Simulation summary

Formula, Symmetry, Method, Bulk modulus [GPa]
Y5SnSe4, No. 87, r²SCAN+rVV10, 78
ScIn3S6, No. 141, r2SCAN meta-GGA, 58
TiGaSi, No. 63, DFT-LDA, 137
SrTaO2N, P4/mmm, r²SCAN+rVV10, 216